DFT results

Crystal  System  Functional  Remark  O 1s XPS binding energy shift (initial-state approximation) referenced to the mean of all O sites in the defect-free film [eV]  O 1s BE shift (initial state only, same atom, defective minus pristine) [eV]
a-InGaZnO$_{4}$ at a low density of 5.24 g/cm³  O atom (bonded to 2 In and 1 Zn; 3.49 Å from the defect) at interstitial H (charge -1; as a hydroxyl; nearest metals Zn at 2.5 Å, In at 2.7 Å, In at 2.7 Å, Zn at 3.1 Å and In at 3.3 Å)  DFT (r2SCAN)  not checked against measurements; a learned potential made the glass; it may ionize in a larger cell; metals trap two of the electrons, and in HSE06 such forms are almost never as stable as charge +1; includes a lasting rearrangement of the glass; without the cell's charged background, about 0.2 eV higher per unit of positive charge; with the core hole its sign may differ  -0.90  -0.35